Simulation summary

Q: What does GGA-PBEsol give for HfTiIr4Zn2 (I-4m2) (+1.6% biaxial strain in the (001) plane, other dimensions held)?
A: The density of states within about 0.4 eV of the Fermi level is 0.420 states/eV per atom, the energy relative to the unstrained cell is 10.60 meV/atom and the mean in-plane stress, positive in tension is 7.142 GPa.

Task: estimate the HSE06 result for CoPtNi₂Si₄ (cobalt platinum nickel silicide) (Amm2) (Amm2 configuration, 60% heteroatomic pairs).
Answer: density of states within about 0.4 eV of the Fermi level 0.218 states/eV per atom

Q: What does AM05 give for SrLaCu₂In₁₂ intermetallic (I4/mmm)?
A: The density of states within about 0.4 eV of the Fermi level is 0.348 states/eV per atom.

Q: What does optPBE-vdW give for CoIn₃ intermetallic (P4₂/mnm) (remark: doubtful: the average over energy may be far from the value at the Fermi level itself, and can even change the other way)?
A: The density of states within about 0.4 eV of the Fermi level is 0.458 states/eV per atom.

Task: estimate the GGA-PBEsol result for Zr₂Cu₃Ga intermetallic (Fmmm) (lattice parameters set to Zr₂Zn₃Ga values).
Answer: density of states within about 0.4 eV of the Fermi level 0.847 states/eV per atom

Q: What does BEEF-vdW give for Pt₇Ni intermetallic (Fm3̄m) (non-spin-polarized)?
A: The density of states within about 0.4 eV of the Fermi level is 1.667 states/eV per atom.

Q: What does r2SCAN+SOC give for VSn₂PtS₈ (vanadium tin platinum sulfide) (P3̄m1) (lattice parameters set to VSn₂PtSe₈ values)?
A: The density of states within about 0.4 eV of the Fermi level is 0.272 states/eV per atom, the largest spin moment on one atom is 1.585 μB and the largest orbital moment on one atom, in size is 0.027 μB.

Task: estimate the HSE06 result for VNiAs (vanadium nickel arsenide) (Pnma).
Answer: density of states within about 0.4 eV of the Fermi level 0.298 states/eV per atom